near-interface oxygen vacancy in a-La2O3/a-SiO2, within a-SiO2, 4.6 Å beyond interface 2, first shell of 2 Si / hybrid DFT (HSE06) (remark: one site in one model; one charge is only metastable; the defect moves or rebonds away from this site; includes a wider rearrangement of the stack; not converged with the cell's size; an unsure charge correction; this method missed its lab check; includes rebonding) / total mass-weighted displacement, +2/+1: 37.3 amu^½ Å
missing Si atom near the SiO2/4H-SiC(1-100) interface, 4H-SiC side of interface 2, 1.1 Å deep, C_3O_1 site / hybrid DFT (HSE06) (remark: one site in one model; includes a wider rearrangement of the stack; its rebonding leaves an atom further out short of a bond; not converged with the cell's size; a broken-symmetry spin state; this method missed its lab check) / total mass-weighted displacement, -2/-3: 0.9 amu^½ Å
quartz (silica) (P3221, #154), Ag_{Si} defect, overall spin moment 2 μB when the defect charge is +1, 1 μB when it is 0 / HISS (remark: the same atoms are lower as another defect) / offset ΔQ of the potential energy curve minima for charge states +1 and 0: 4.19 amu^½ Å / largest atom displacement on changing charge state, +1/0: 0.26 Å
cubic yttrium oxide (Ia-3, #206), vanadium dopant on an yttrium site, Y site, CN = 6 (O), d_avg = 2.28 Å, M = 0 μB (q = +2), 1 μB (q = +1) / HISS / offset ΔQ of the potential energy curve minima for charge states +2 and +1: 3.34 amu^½ Å / largest atom displacement on changing charge state, +2/+1: 0.24 Å
interstitial H close to the interface between an h-BN overlayer and monolayer WSe2, 0.5 Å from interface 2 on the monolayer WSe2 side, q = +1: bonded to 1 N, q = -1: bonded to 1 B / HSE06+D3(BJ) (remark: one site in one model; includes a wider rearrangement of the stack; not converged with the cell's size; this method missed its lab check; includes rebonding) / total mass-weighted displacement, +1/-1: 3.8 amu^½ Å
molybdenite (molybdenum disulfide) (P63/mmc, #194), C_{S} defect, overall spin moment 0 μB when the defect charge is 0, 1 μB when it is -1 / DFT (r2SCAN) / offset ΔQ of the potential energy curve minima for charge states 0 and -1: 0.77 amu^½ Å / largest atom displacement on changing charge state, 0/-1: 0.12 Å
β-Si3N4 (P63/m), C on Si's site next to a vacancy of N, on the N site with 3 Si neighbours at a mean 1.73 Å, net spin 1 μB at charge 0 and 0 μB at charge -1, in a metastable form at charge -1 / hybrid DFT (HSE06) / offset ΔQ of the potential energy curve minima for charge states 0 and -1: 2.74 amu^½ Å / largest atom displacement on changing charge state, 0/-1: 0.35 Å
cubic indium oxide, Y_{In} defect, In site, CN = 6 (O), d_avg = 2.19 Å, M = 1 μB (q = +1), 0 μB (q = 0) / DD-r2SCAN / offset ΔQ of the potential energy curve minima for charge states +1 and 0: 3.24 amu^½ Å / largest atom displacement on changing charge state, +1/0: 0.28 Å